Simulation summary

Within DLPNO-CCSD(T)/CBS//B3LYP-D4 plus ωB97M-V/SMD solvation with no outer waters, aqueous complex formation ([Zr(OH)₂(H₂O)₆]^2+ + H₂O₂ = [Zr(O₂)(H₂O)₆]^2+ + 2 H₂O) (ligand, in any protonation state: peroxide) (remark: not checked against measurements, and ωB97M-V/SMD's mean absolute error on binding constants is 8.1 log units) is found to have a log10 of the equilibrium constant at 25 °C of 10.3.
the complexation reaction [Ge(H₃SiO₄)(OH)₃] + H₄SiO₄ ⇌ [Ge(H₃SiO₄)₂(OH)₂] + H₂O in aqueous medium (ligand, in any protonation state: silicate) was studied in DLPNO-CCSD(T)/CBS//B3LYP-D4 plus ωB97M-V/SMD solvation with no outer waters (remark: not checked against measurements, and ωB97M-V/SMD's mean absolute error on binding constants is 8.1 log units), where its log10 of the equilibrium constant at 25 °C equals -0.4.
Within r2SCAN-D4/SMD//B3LYP-D4 with 12 explicit outer waters, aqueous complex formation ([TiO(H₂O)₅]^2+ + C₂H₈O₇P₂ = [Ti(C₂H₇O₇P₂)(OH)(H₂O)₃]^2+ + 2 H₂O) (ligand, in any protonation state: 1-hydroxyethane-1,1-diphosphonate) (remark: not checked against measurements, and ωB97M-V/SMD's mean absolute error on binding constants is 1.8 log units) is found to have a log10 of the equilibrium constant at 25 °C of 3.4.
the aqueous equilibrium [MoO4]²⁻ + C6H8O7 ⇌ [MoO2(C6H5O7)(OH)]²⁻ + H2O (ligand, in any protonation state: citrate) was studied in LC-ωPBE-D3(BJ)/SMD//B3LYP-D4 with no outer waters (remark: not checked against measurements, and ωB97M-V/SMD's mean absolute error on binding constants is 8.1 log units), where its log10 of the equilibrium constant at 25 °C equals 15.6.
the aqueous equilibrium [WO3(OH)]⁻ + C3H4O4 ⇌ [WO2(C3H2O4)(OH)(H2O)]⁻ (ligand, in any protonation state: malonate) was studied in ωB97M-V/SMD//B3LYP-D4 with 12 explicit outer waters plus a DLPNO-CCSD(T) correction found without them (remark: not checked against measurements, and ωB97M-V/SMD's mean absolute error on binding constants is 1.8 log units), where its log10 of the equilibrium constant at 25 °C equals 5.8.
the aqueous ligand substitution [CrO₃(OH)]⁻ + H₂O₂ → [CrO₂(O₂)(OH)]⁻ + H₂O (ligand, in any protonation state: peroxide) was studied in r2SCAN-D4/SMD//B3LYP-D4 with 12 explicit outer waters (remark: not checked against measurements, and ωB97M-V/SMD's mean absolute error on binding constants is 1.8 log units), where its log10 of the equilibrium constant at 25 °C equals 2.4.
the aqueous equilibrium [Hf(OH)6]²⁻ + C2H2O4 ⇌ [Hf(C2O4)(OH)4]²⁻ + 2 H2O (ligand, in any protonation state: oxalate) was studied in PBE0-D3(BJ)/SMD//B3LYP-D4 with 12 explicit outer waters (remark: not checked against measurements, and ωB97M-V/SMD's mean absolute error on binding constants is 1.8 log units; a structure keeps a stray imaginary mode), where its log10 of the equilibrium constant at 25 °C equals 16.2.
the aqueous equilibrium [TeCl(OH)3(H2O)2] + Cl⁻ + H⁺ ⇌ [TeCl2(OH)2(H2O)] + 2 H2O was studied in r2SCAN-D4/SMD//B3LYP-D4 with no outer waters and a literature proton hydration energy (remark: not checked against measurements, and ωB97M-V/SMD's mean absolute error on binding constants is 8.1 log units), where its log10 of the equilibrium constant at 25 °C equals 8.0.
aqueous complex formation ([Hf(OH)₂(H₂O)₆]^2+ + C₂H₅NO₂ = [Hf(C₂H₅NO₂)(OH)₂(H₂O)₃]^2+ + 3 H₂O) (ligand, in any protonation state: glycinate) was studied in r2SCAN-D4/SMD//B3LYP-D4 with 12 explicit outer waters (remark: not checked against measurements, and ωB97M-V/SMD's mean absolute error on binding constants is 1.8 log units), where its log10 of the equilibrium constant at 25 °C equals 5.0.
the complexation reaction [MoOF(OH)₂(H₂O)₂] + HF ⇌ [MoOF₂(OH)(H₂O)₂] + H₂O in aqueous medium was studied in r2SCAN-D4/SMD//B3LYP-D4 with 12 explicit outer waters (remark: not checked against measurements, and ωB97M-V/SMD's mean absolute error on binding constants is 1.8 log units), where its log10 of the equilibrium constant at 25 °C equals 2.0.
the aqueous equilibrium [WO4]²⁻ + H3PO4 + H2O ⇌ [WO2(HPO4)(OH)2(H2O)]²⁻ (ligand, in any protonation state: phosphate) was studied in r2SCAN-D4/SMD//B3LYP-D4 with no outer waters (remark: not checked against measurements, and ωB97M-V/SMD's mean absolute error on binding constants is 8.1 log units), where its log10 of the equilibrium constant at 25 °C equals 10.0.
Within LC-ωPBE-D3(BJ)/SMD//B3LYP-D4 with no outer waters, the aqueous equilibrium [MoO3(OH)]⁻ + C4H6O6 ⇌ [MoO2(C4H4O6)(OH)(H2O)]⁻ (ligand, in any protonation state: L-tartrate) (remark: not checked against measurements, and ωB97M-V/SMD's mean absolute error on binding constants is 8.1 log units) is found to have a log10 of the equilibrium constant at 25 °C of 2.6.